DFT results

Q: What does rev-vdW-DF2 give for Al(CH3)3 on Al/Sc-terminated Al3Sc(111) in the presence of preadsorbed iodine (5.2 × 10¹⁴ atoms/cm²) (1.16 nm² cell)?
A: The shortest bond from adsorbate C to surface Sc is 2.73 Å and the longest Al-C bond length within the adsorbate is 2.01 Å.

Q: What does rev-vdW-DF2 give for SiClN(CH3)2 adsorbed on Sc/Si-terminated ScSi(010) (axes c < a < b) (remark: some starts fell apart, so it may be short-lived)?
A: The shortest bond from adsorbate C to surface Sc is 2.69 Å, the shortest bond from adsorbate N to surface Sc is 2.35 Å, the shortest bond from adsorbate Si to surface Si is 2.52 Å, the shortest bond from adsorbate Si to surface Sc is 2.77 Å, the longest C-N bond length within the adsorbate is 1.48 Å and the N-Si bond length within the adsorbate is 1.91 Å.